crystal	space group	case	method	remark	result
SrMgZnGe₂	I-4m2, #119	point defect V_Mg⁰, 25-atom cell, from the pure elements	r2SCAN+SOC	doubtful: it includes the strain energy of another functional's geometry	ΔEf 0.87 eV
TiMoSi	Pnma, #62	vanadium at the molybdenum position, 1 in 8	DFT (PBEsol)	-	D(E) averaged from about 0.4 eV below to about 0.4 eV above EF 0.487 states/eV per atom
ScHfAu4	C2/m	-	r2SCAN+SOC	doubtful: it includes the strain energy of another functional's geometry	formation enthalpy -0.80 eV atom⁻¹
ordered Cd₀.₅Zn₀.₅S	Pmm2, #25	point defect P_S (next to 4 Cd), 1 in 12	HSE06 hybrid DFT	-	calculated largest eigenvalue gap in the neighborhood of the Fermi level 1.488 eV; calculated HOMO-LUMO energy gap ΔEHL 0.000 eV
ordered Ge₀.₂Si₀.₈(101) surface	I4₁/amd, #141	11.5 Å film, hydrogen-capped	r2SCAN meta-GGA	-	CBM depth below vacuum 3.56 eV
Zr4PdAu	P4/mmm	(110) surface, 7.0 Å film	PET-MAD-S 1.6 (machine-learned potential)	-	surface energy 1.85 J/m^2
Cu₂Ni₃Pd₂	Cm, #8	-	BEEF-vdW	-	magnetic moment per atom 0.29 μB per atom
MgCu₂SnSe₄	Pmn2₁, #31	-	optB88-vdW	doubtful: it includes the strain energy of another functional's geometry	formation enthalpy -0.49 eV atom⁻¹